Computed values

Crystal, Case, Theory, Remark, Energy relative to the wurtzite-type (B4) structure [meV per formula unit]
Sc-doped zinc-blende GaN (50% of cations replaced), "0 GPa, Ga24Sc24N48 quasirandom supercell, single configuration", HSE06 on r²SCAN+rVV10 geometries, not checked against measurements, 107.9
"zinc-substituted bulk GaN in the graphite-like hexagonal phase (sheets held planar, 18.8% of cations substituted, compensated by removing 6.25% of the nitrogen)", "0 GPa, Ga39Zn9N45 quasirandom supercell, single configuration", r2SCAN meta-GGA, not checked against measurements, 361.7
Y-substituted GaN in the rocksalt structure (Y cation-site fraction 25%), "0 GPa, Ga36Y12N48 quasirandom supercell, single configuration", HSE06 on r²SCAN+rVV10 geometries, the same calculation in r2SCAN+rVV10 missed its lab check, 573.0
"h-BN-like Al0.83Sc0.17N with 8.33% Gd substitution on the cation sublattice, layers constrained to be planar", "0 GPa, Al36Sc8Gd4N48 quasirandom supercell, single configuration", DFT (PBEsol), not checked against measurements, 128.6
Dy-doped zinc-blende GaN (16.7% of cations replaced), "0 GPa, Ga40Dy8N48 quasirandom supercell, single configuration", HSE06 on r²SCAN+rVV10 geometries, not checked against measurements, 50.7
ZB Al0.75Sc0.25N with O at 6.25% of the anion sites and charge-balancing vacancies at 2.08% of the cation sites, "0 GPa, Al35Sc12N45O3 quasirandom supercell, single configuration", HSE06 on r²SCAN+rVV10 geometries, not checked against measurements, 121.1
rock salt AlN with Zn on 25% of the cation sites and Zr on 25% of the cation sites, "stress-free, one quasi-random Al24Zn12Zr12N48 cell", DFT-LDA, the same calculation in r2SCAN+rVV10 missed its lab check, 143.7
rock salt ZnO with uncompensated vacancies on 6.25% of the O sites, fully relaxed Zn48O45 supercell, r²SCAN+rVV10, this method missed its lab check; an electronic state is unsure, 191.7
In-substituted Al0.75Sc0.25N in the rocksalt structure (In cation-site fraction 12.5%), "0 GPa, Al30Sc12In6N48 quasirandom supercell, single configuration", HSE06 on r²SCAN+rVV10 geometries, the same calculation in r2SCAN+rVV10 missed its lab check, 251.6
B-doped zinc-blende AlN (4.17% of cations replaced), "0 GPa, Al46B2N48 quasirandom supercell, single configuration", HSE06 on r²SCAN+rVV10 geometries, not checked against measurements, 50.4
zinc blende AlN with B on 8.33% of the cation sites, "stress-free, one quasi-random Al44B4N48 cell", r²SCAN+rVV10, not checked against measurements, 45.2
"h-BN-like Ga0.75Sc0.25N with 2.08% Y substitution on the cation sublattice, layers constrained to be planar", "0 GPa, Ga35Sc12YN48 quasirandom supercell, single configuration", DFT-LDA, not checked against measurements, 240.6